Simulation summary

Sr5As2S2 [Cmcm]; DFT (r2SCAN); density: 4.09 g/cm³; energy above competing phases: 98 meV/atom; cohesive energy: 4.04 eV/atom
La4Tc3O12 [R-3], (0001) face; DFT (r2SCAN); ionization potential: 3.71 eV
KGa3Te8Cl12 [R32]; DD-r²SCANH with spin-orbit coupling; excess of the least direct gap over the band gap by DD-r2SCANH: 0.01 eV
Sc2WO5 [C2/m]; DFT (r2SCAN); density: 6.34 g/cm³; energy above competing phases: 86 meV/atom; cohesive energy: 6.91 eV/atom
Li2IrTeSe5 [P1]; DFT (r2SCAN); energy of formation: -0.49 eV per atom
Th4AuBi2As [P4/mmm]; r²SCAN+rVV10; net moment: 0.00 μB per atom
Cu8NiTa10F60 [Im-3m]; r²SCAN+U (remark: the magnetic order is undecided); largest atomic moment: 1.77 μB; magnetisation: 0.01 T; lead of parallel spins over the best other order: 0.0 meV per magnetic atom
AlC [P63/mmc]; r²SCAN+rVV10; volume: 11.4 Å³ per atom
ThMnSi2 [Cmcm], (170) face; DFT (r2SCAN); work function: 3.85 eV
Sr2NiFeN2 [P42/mnm]; DFT (r2SCAN); energy of formation: -0.60 eV per atom
AgCuPdO2 [C2/m]; DFT (r2SCAN); density: 8.14 g/cm³; energy above competing phases: 198 meV/atom; cohesive energy: 3.68 eV/atom; states at Fermi level: 0.04 per eV per atom
Nb2WCoB3 [Cmcm], (011) surface; DFT (r2SCAN); work function: 4.16 eV
Mn4Nb8O7 [Cmmm]; DFT (r2SCAN); largest atomic moment: 3.39 μB; magnetisation: 0.00 T; size of the spin polarisation at Fermi level: 0.00 %; lead of parallel spins over the best other order: -172 meV per magnetic atom
Ni2Pd5Te [C2/m]; DFT (r2SCAN); energy of formation: -0.11 eV per atom
Fe7B3 [P63mc]; DFT (r2SCAN); energy of formation: -0.15 eV per atom
MnScTiO5 [Pnma]; PET-OMat, harmonic, on a structure that the potential relaxed and DFT didn't; lowest optical phonon at Γ (negative if imaginary) by a learned potential: -164 cm⁻¹; highest phonon at Γ without the LO shift by a learned potential: 722 cm⁻¹; lowest phonon among the waves that double the cell (negative if imaginary) by a learned potential: -155 cm⁻¹; most imaginary phonon (negative, or 0 if there is none) by a learned potential: -164 cm⁻¹; top of the phonon spectrum by a learned potential: 867 cm⁻¹
LiBC2O6 [C2]; an optimally tuned hybrid; theoretical band gap: 10.47 eV
Y5Cu6 [Cmmm]; DFT (r2SCAN); density: 6.02 g/cm³; energy above competing phases: 18 meV/atom; cohesive energy: 4.22 eV/atom; states at Fermi level: 0.68 per eV per atom
Ca2Ru3O8 [C2/m], (110) surface; DFT (r2SCAN); surface energy: 1.07 J/m²
PdGeTeO6 [P312]; DFT (r2SCAN); volume: 11.4 Å³ per atom
C15 CeNi2, (100) face, without spin polarization; DFT (r2SCAN); surface energy: 1.49 J/m²
Y2TaO5 [Pnma]; DFT (r2SCAN); density: 6.98 g/cm³; energy above competing phases: 151 meV/atom; cohesive energy: 7.25 eV/atom; states at Fermi level: 0.14 per eV per atom
CrTi2N3 [Immm]; DFT (PBEsol); density: 5.84 g/cm³; energy above competing phases: 63 meV/atom; states at Fermi level: 0.36 per eV per atom
SnSb2O7 [Pnna]; r²SCAN+rVV10; net moment: 0.00 μB per atom